* orthorhombic Pr4O4Se3 (Amm2): DFT-r2SCAN electron Frohlich coupling 1.42, electron polaron binding 52 meV, electron polaron mass 0.39 m_e, hole Frohlich coupling 2.04, hole polaron binding 70 meV, hole polaron mass 1.4 m_e
* Ba4YMn3O12 (R-3m), at 600 K: r²SCAN+U median free path (heat carriers) 3.8 nm, median speed (heat carriers) 2.3 km/s, median lifetime (heat carriers) 2.0 ps
* monoclinic LaLiO2 (P21/c): DFT-r2SCAN mean phonon frequency (Li) 404 cm-1, mean phonon frequency (La) 140 cm-1, mean phonon frequency (O) 334 cm-1
* Sm2Co(SO4)2(TeO3)2 (P-1): r²SCAN+U rms displacement at 298 K (Sm, a) 0.087 Å, rms displacement at 298 K (Sm, b) 0.085 Å, rms displacement at 298 K (Sm, c) 0.084 Å, rms displacement at 298 K (Co, a) 0.084 Å, rms displacement at 298 K (Co, b) 0.095 Å, rms displacement at 298 K (Co, c) 0.084 Å
* orthorhombic SnZrO4 (Cmmm), n-type carriers: r²SCAN + spin-orbit coupling Seebeck coefficient at 900 K (doping 1e+18 per cm³) -525 μV/K, Seebeck coefficient at 900 K (doping 1e+19 per cm³) -329 μV/K, Seebeck coefficient at 900 K (doping 1e+20 per cm³) -150 μV/K
* rhombohedral AlLu3O6 (R-3): DFT-r2SCAN (remark: without LO-TO splitting) top optical phonon 665 cm⁻¹
* orthorhombic Zn2HgO3 (Fdd2): DFT-r2SCAN vibrational free energy (50 K) 50 meV/atom, vibrational free energy (100 K) 46 meV/atom, vibrational free energy (200 K) 30 meV/atom, vibrational free energy (298 K) 6 meV/atom, vibrational free energy (600 K) -108 meV/atom, vibrational free energy (1000 K) -317 meV/atom
* double perovskite AlNaK2H6, at a temperature of 300 K: DFT-r2SCAN median free path (heat carriers) 23 nm, median speed (heat carriers) 3.3 km/s, median lifetime (heat carriers) 8.1 ps